| compound | case | functional | remark | result |
|---|---|---|---|---|
| 2H-MoS2 (P63/mmc) with I on 1% of the S sites (3.7×10²⁰ cm⁻³) | bulk layered crystal, periodic array of neutral dopants, at the undoped r2SCAN+rVV10 lattice, no spin-orbit coupling | r²SCAN on r²SCAN+rVV10 geometries | not checked against measurements; its carriers are neither clearly free nor bound; the conduction band edge is ill-defined | change in energy on doping of the lowest component of the split majority-spin conduction band edge -0.169 eV; lowest majority-spin CBM sublevel spectral weight 37 %; shift of the second-lowest majority-spin component of the split CBM relative to the undoped CBM 0.002 eV; spectral weight of the second-lowest level into which the conduction band edge splits, majority spin 32 %; shift upon doping of the third-lowest split CB-edge level, spin-majority 0.045 eV; spectral weight of level 3 (third-lowest in energy) of the split conduction band edge, majority spin 20 % |
| GaAlAs2 (P-4m2) with C on 12.5% of the Ga sites (1.4×10²¹ cm⁻³) | ordered alloy, periodic array of neutral dopants, at the undoped r2SCAN lattice, no spin-orbit coupling | LAK on r²SCAN geometries | not checked against measurements; its carriers are neither clearly free nor bound; the conduction band edge is ill-defined | change in energy on doping of the lowest component of the split majority-spin conduction band edge -1.166 eV; lowest majority-spin CBM sublevel spectral weight 27 %; shift of the second-lowest majority-spin component of the split CBM relative to the undoped CBM -0.118 eV; spectral weight of the second-lowest level into which the conduction band edge splits, majority spin 45 %; shift upon doping of the third-lowest split CB-edge level, spin-majority 0.604 eV; spectral weight of level 3 (third-lowest in energy) of the split conduction band edge, majority spin 15 % |
| ZnTe (F-43m) with Cl on 3.12% of the Te sites (5.6×10²⁰ cm⁻³) | periodic array of neutral dopants, at the undoped r2SCAN+rVV10 lattice, no spin-orbit coupling | HSE06 on r²SCAN geometries | not checked against measurements; its carriers are neither clearly free nor bound; the conduction band edge is ill-defined | E(lowest split CBM level, doped) − E$_{CBM}$(undoped) -0.351 eV; spectral weight carried by the lowest level arising from the conduction-band-edge splitting 64 %; ΔE of the second-lowest split CBM level (doped minus undoped) 0.201 eV; spectral weight of the second-lowest sublevel of the split CBM 32 % |
| bulk GaN (P63mc) in which fluorine occupies 6.25% of the nitrogen positions (impurity density 2.7×10²¹ cm⁻³) | periodic array of neutral dopants, undoped r2SCAN lattice, site symmetry m, no SOC | TASK on r²SCAN geometries | not checked against measurements; another form is close in energy, and other methods may prefer it; the conduction band edge is ill-defined | E(lowest split CBM level, doped) − E$_{CBM}$(undoped) -2.440 eV; spectral weight carried by the lowest level arising from the conduction-band-edge splitting 21 %; ΔE of the second-lowest split CBM level (doped minus undoped) 0.527 eV; spectral weight of the second-lowest sublevel of the split CBM 68 % |
| GaSb (F-43m) with S on 3.12% of the Sb sites (5.5×10²⁰ cm⁻³) | periodic array of neutral dopants, at the undoped r2SCAN+rVV10 lattice, no spin-orbit coupling | TASK on r²SCAN geometries | not checked against measurements; the conduction band edge is ill-defined | E(lowest split CBM level, doped) − E$_{CBM}$(undoped) -0.388 eV; spectral weight carried by the lowest level arising from the conduction-band-edge splitting 54 %; ΔE of the second-lowest split CBM level (doped minus undoped) 0.118 eV; spectral weight of the second-lowest sublevel of the split CBM 40 % |
| P-4m2 phase of GaAlAs$_{2}$ with carbon substituted for 6.25% of its gallium atoms (6.8×10²⁰ dopants per cm³) | chemically ordered alloy, periodic neutral impurities, r2SCAN lattice of the undoped host, spin-orbit coupling neglected | DFT-r2SCAN | not checked against measurements; the conduction band edge is ill-defined | change in energy on doping of the lowest component of the split majority-spin conduction band edge -0.951 eV; lowest majority-spin CBM sublevel spectral weight 19 %; shift of the second-lowest majority-spin component of the split CBM relative to the undoped CBM -0.079 eV; spectral weight of the second-lowest level into which the conduction band edge splits, majority spin 45 %; shift upon doping of the third-lowest split CB-edge level, spin-majority 0.056 eV; spectral weight of level 3 (third-lowest in energy) of the split conduction band edge, majority spin 17 % |
| N-doped InAs (F-43m, 5.6×10²⁰ cm⁻³, 3.12% of As sites substituted) | non-SOC calculation, ordered array of charge-neutral dopants, undoped r2SCAN+rVV10 cell parameters | LAK on r²SCAN geometries | not checked against measurements | E(lowest split CBM level, doped) − E$_{CBM}$(undoped) -0.350 eV; spectral weight carried by the lowest level arising from the conduction-band-edge splitting 80 %; ΔE of the second-lowest split CBM level (doped minus undoped) 0.765 eV; spectral weight of the second-lowest sublevel of the split CBM 14 % |
| AlSb (F-43m) with C on 3.12% of the Al sites (5.4×10²⁰ cm⁻³) | periodic array of neutral dopants, at the undoped r2SCAN+rVV10 lattice, no spin-orbit coupling | LAK on r²SCAN geometries | not checked against measurements | change in energy on doping of the lowest component of the split majority-spin conduction band edge -0.036 eV; lowest majority-spin CBM sublevel spectral weight 69 %; shift of the second-lowest majority-spin component of the split CBM relative to the undoped CBM 0.124 eV; spectral weight of the second-lowest level into which the conduction band edge splits, majority spin 23 % |
| zinc-blende SiC (3C, F-43m) with 6.25% Mg substitution on the C sublattice (3.0×10²¹ dopants/cm³) | regular array of uncharged dopant atoms, r2SCAN-optimized cell of the undoped host, site point group 3m, spin-orbit effects omitted | TASK on r²SCAN geometries | not checked against measurements; another form is close in energy, and other methods may prefer it; the conduction band edge is ill-defined | E(lowest split CBM level, doped) − E$_{CBM}$(undoped) -0.460 eV; spectral weight carried by the lowest level arising from the conduction-band-edge splitting 36 %; ΔE of the second-lowest split CBM level (doped minus undoped) 0.005 eV; spectral weight of the second-lowest sublevel of the split CBM 28 %; energy change from undoped to doped crystal for the third-lowest sublevel of the conduction band minimum 0.138 eV; spectral weight of the third-lowest level of the split bottom of the conduction band 30 % |
| O-doped AlSb (F-43m, 5.4×10²⁰ cm⁻³, 3.12% of Sb sites substituted) | dopants neutral and periodically arranged, cell fixed at undoped r2SCAN+rVV10, Wyckoff site symmetry 3m, no SOC | DFT-r2SCAN | not checked against measurements | change in energy on doping of the lowest component of the split majority-spin conduction band edge 0.006 eV; lowest majority-spin CBM sublevel spectral weight 79 %; shift of the second-lowest majority-spin component of the split CBM relative to the undoped CBM 0.272 eV; spectral weight of the second-lowest level into which the conduction band edge splits, majority spin 10 % |
| 2H-MoSe$_{2}$ (space group P63/mmc) with Cl replacing 1% of the Se atoms (3.2×10²⁰ cm⁻³) | bulk layered, fixed cell of the undoped crystal (r2SCAN+rVV10), periodic neutral dopants, 3m site, SOC excluded | LAK on r²SCAN+rVV10 geometries | not checked against measurements; another form is close in energy, and other methods may prefer it; its carriers are neither clearly free nor bound | change in energy on doping of the lowest component of the split majority-spin conduction band edge -0.095 eV; lowest majority-spin CBM sublevel spectral weight 48 %; shift of the second-lowest majority-spin component of the split CBM relative to the undoped CBM 0.011 eV; spectral weight of the second-lowest level into which the conduction band edge splits, majority spin 40 % |
| Te-doped InGaZnO$_{4}$ (R3m, 11.1% of In sites substituted, 1.4×10²¹ cm⁻³) | crystal with separate Ga and Zn layers, neutral dopants in a periodic supercell, undoped r2SCAN lattice parameters, C$_{s}$ site symmetry, without SOC | DFT-r2SCAN | not checked against measurements; another form is close in energy, and other methods may prefer it | E(lowest split CBM level, doped) − E$_{CBM}$(undoped) -1.342 eV; spectral weight carried by the lowest level arising from the conduction-band-edge splitting 28 %; ΔE of the second-lowest split CBM level (doped minus undoped) 0.349 eV; spectral weight of the second-lowest sublevel of the split CBM 68 % |